Calculations on a free-standing (100) film of 6 cation layers cut from polar orthorhombic (Pca21) HfO2 (polar axis c, with 2 × (O replaced by 2 F) on each face per 25 Å² cell) with HSE06 on r²SCAN+rVV10 geometries (remark: not checked against measurements; the k-mesh can miss a band edge) yield an ionisation energy (mean of both faces) of 10.45 eV, an electron affinity (mean of both faces) of 4.19 eV and a calculated band gap (counting any surface states) of 6.3 eV.
Calculations on one Ar atom in normal-density amorphous SiO<sub>2</sub> generated by bond switching (at one cell's lowest site, centred 3.22 Å from the nearest atom of the undisturbed glass, closest contact Ar to O 3.24 Å, at rest) with r²SCAN+rVV10 (remark: the glass is a bond-switching model) yield a harmonic wavenumber of the guest with the glass held still (highest mode) of 90 cm-1, a harmonic wavenumber of the guest with the glass held still (2nd highest mode) of 40 cm-1 and a harmonic wavenumber of the guest with the glass held still (3rd highest mode) of 30 cm-1.
Calculations on polar orthorhombic (Pca21) ZrO2 with Ge on 6.25% of the cation sites ((001) film at -2% biaxial strain, one quasi-random Zr30Ge2O64 cell) with r²SCAN (remark: not checked against measurements) yield a mean static permittivity (at fixed strain) of 25.3, a static permittivity normal to the film (at fixed strain) of 30.4, a mean optical permittivity of 4.99, a static permittivity along the long axis a (at fixed strain) of 19.8, a static permittivity along b (at fixed strain) of 25.8 and a static permittivity along the polar axis c (at fixed strain) of 30.4.
Calculations on an O atom (bonded to 1 In and 3 Zn; 2.98 Å from the defect) at interstitial H (charge -1; as a hydroxyl; nearest metals Zn at 2.4 Å, Zn at 2.5 Å, In at 2.5 Å, Zn at 2.5 Å and In at 2.9 Å) in amorphous phase of In-Ga-Zn-O with 5:1:6 cation stoichiometry with r²SCAN (remark: not checked against measurements; a learned potential made the glass; metals trap two of the electrons, and in HSE06 such forms are almost never as stable as charge +1; includes a lasting rearrangement of the glass; without the cell's charged background, about 0.2 eV higher per unit of positive charge; with the core hole its sign may differ) yield an initial-state O 1s binding-energy shift (relative to its element's mean in the defect-free film) of -0.14 eV and an initial-state O 1s binding-energy shift (relative to the same atom without the defect) of -0.40 eV.
Calculations on the gas-phase ligand exchange Hf(N(CH3)2)4 + BH3 → HfH(N(CH3)2)3 + BH2N(CH3)2 with ωB97M-V//ωB97X-D3(BJ) yield a Eckart tunneling factor at the highest transition state (100 °C) of 1, a Eckart tunneling factor at the highest transition state (200 °C) of 1, a Eckart tunneling factor at the highest transition state (300 °C) of 1 and a Eckart tunneling factor at the highest transition state (400 °C) of 1.
With harmonic transition-state theory on r²SCAN+rVV10//rev-vdW-DF2, we obtain for the reaction iPr-dad* → 2 CH3CH(CH3)NCH* on Ni/Si-terminated NiSi(111) (iPr-dad: 1,4-diisopropyl-1,4-diazabutadiene) (remark: the same calculation in rev-vdW-DF2 missed its lab check on barriers; the surface itself rearranges; the barrier may be too low, as DFT didn't follow the whole path) a log10 of the forward rate constant in s⁻¹ (200 °C) of 5.7, a log10 of the forward rate constant in s⁻¹ (300 °C) of 7.1 and a log10 of the forward rate constant in s⁻¹ (400 °C) of 8.2.
Calculations on the reaction [C4H7O]* + HfCl4 → Cl* + [C4H7O]HfCl3* at a full inhibitor layer of butanal (bound by butanal → C4H7O* + ½ H2; 6.1 per nm²) on clean cobalt (0001) surface (1.47 nm² cell) with optB88-vdW//r²SCAN+rVV10 (remark: not checked against measurements; a higher saddle may lie on the way; the top may be a constrained point on the way into the layer) yield a transition-state energy (relative to the separated reactants) of 2.56 eV.
With PBEsol, we obtain for tetragonal (P42/nmc) ZrO2 with Mg on 3.12% of the cation sites and compensating vacancies on 1.56% of the O sites (stress-free, one quasi-random Zr31MgO63 cell) (remark: not checked against measurements) a calculated band gap (counting any defect levels) of 3.9 eV.
Calculations on Ca<sub>5</sub>Ge<sub>3</sub> (space group I4/mcm, tetragonal) (r2SCAN structure) with r²SCAN (remark: the structure isn't fully relaxed; its Fermi surface is small, so slight doping could change this greatly) yield a product ρλ of resistivity and mean free path (constant mean free path, along a) of 187 ×10⁻¹⁶ Ω m², a product ρλ of resistivity and mean free path (constant mean free path, along c) of 157 ×10⁻¹⁶ Ω m² and a product ρλ of resistivity and mean free path (constant mean free path, from the conductivity's mean over directions) of 176 ×10⁻¹⁶ Ω m².
Calculations on (2,4-dimethylpentadienyl)(ethylcyclopentadienyl)ruthenium adsorbed on clean copper (111) surface (0.88 nm² cell) with transition-state theory on optB88-vdW//r²SCAN+rVV10 (remark: not checked against measurements; crowded by its periodic images) yield a Arrhenius activation energy of molecular desorption (250 °C) of 1.10 eV, a log10 of the rate constant of molecular desorption in s⁻¹ (150 °C) of 4.2, a log10 of the rate constant of molecular desorption in s⁻¹ (250 °C) of 6.7, a log10 of the rate constant of molecular desorption in s⁻¹ (350 °C) of 8.4 and a log10 of the rate constant of molecular desorption in s⁻¹ (450 °C) of 9.6.
With ωB97X-D3(BJ), we obtain for gaseous Ru(MeCp)H (name: hydrido(methylcyclopentadienyl)ruthenium) a zero-point energy of 3.242 eV.
Calculations on the gas-phase ligand exchange ZrCl4 + SiH3N(CH3)2 → Zr(N(CH3)2)Cl3 + SiH3Cl with ωB97M-V//ωB97X-D3(BJ) (remark: not checked against measurements) yield an activation enthalpy at 298 K (from separated reactants, singlet path) of 20.4 kJ/mol.
With r²SCAN+rVV10, we obtain for perovskite CaTiO3 ((001) film at +2% biaxial strain, space group Pmn21, pseudocubic axes a ≤ b) (remark: not checked against measurements) a lattice constant a of 3.885 Å, a lattice constant b of 3.885 Å, a lattice constant c of 3.760 Å, a volume per formula unit of 56.75 Å³ and a mean bond angle at the anions that join octahedra of 154.2 degrees.
With PBEsol on HSE06 geometries, we obtain for substitutional phosphorus on the gallium site in GaAs (charge +1, spin 1/2, about C3v symmetry, nucleus: As with 4 Ga at 2.45 Å, 7.99 Å from the atom with the most spin, mean of 6 alike) (remark: rough, as it's sensitive to the k-mesh; the isotropic part lacks core polarization; in a test radical the isotropic part was over 25% off the all-electron value) an isotropic ⁷⁵As hyperfine coupling a of 26.8 MHz and an axial ⁷⁵As hyperfine coupling b (A∥ = a + 2b) of 0.55 MHz.
With RPBE//r²SCAN+rVV10, we obtain for the reaction Co* + 2 Cl* + CO(g) → Co vacancy + CoCl2(CO)(g) at a top Co atom (originally bonded to 5 Cl) on CoCl2(10-14) (1.49 nm² cell) (remark: not checked against measurements; another spin state is close in energy) an overall reaction energy per atom removed of 0.06 eV.
Calculations on an N atom (bonded to 3 W of the surface) of reacted NF3 (split into N (on W) and 3 × F (on W)) on adsorbate-free W(110) (coverage 0.88 per nm²) with r²SCAN ΔSCF on r²SCAN+rVV10 geometries (remark: not checked against measurements; other products may be lower) yield a core-level N 1s binding-energy shift (relative to N bonded to 3 F in gaseous NF3, after adding the adsorbate-free surface's work function) of -13.03 eV, an initial-state part of the N 1s shift (relative to N bonded to 3 F in gaseous NF3, after adding the adsorbate-free surface's work function) of -7.44 eV and a final-state (screening) part of the N 1s shift (relative to N bonded to 3 F in gaseous NF3, after adding the adsorbate-free surface's work function) of -5.59 eV.